A Cl_O-v_O pair in baddeleyite (zirconium(IV) oxide) (charge 0, spin 1/2, on the O site with 3 Zr at a mean 2.09 Å and the O site with 3 Zr at a mean 2.09 Å, about C1 symmetry, nucleus: Zr with 7 O at 2.06 to 2.25 Å, 3.36 Å from the atom with the most spin) was studied in r2SCAN on HSE06 geometries (remark: hardly checked against measurements for such a metal; the orbital term is left out, and may be large; the isotropic part lacks core polarization; in a test radical the isotropic part was over 25% off the all-electron value), where its b(⁹¹Zr) (axial hf coupling, A∥ = a + 2b) equals 0.74 MHz.